Calculated properties

| Formula | Symmetry | Theory | Remark | E_mix (ref. Pd₂Ag₂Al and Pd₂Ag₂Ga, both I4/mmm) [meV atom⁻¹] |
|---|---|---|---|---|
| ordered Pd₂Ag₂Al₀.₅Ga₀.₅ | Cmmm | vdW-DF-cx | doubtful: it includes the strain energy of another functional's geometry | -0.354 |